DFT results

compound  system  theory  remark  result  experiment
o-HfO2 (Pca2₁, polar)  (101) film, biaxial in-plane strain of -3%  LDA  not checked against measurements  cell parameter a 5.185 Å; b lattice parameter 4.828 Å; c-axis length 4.986 Å  -
niobium indium carbide MAX phase  -  r2SCAN  -  unit-cell edge length a 3.181 Å; unit cell dimension c 14.450 Å  a = 3.17, c = 14.37 Å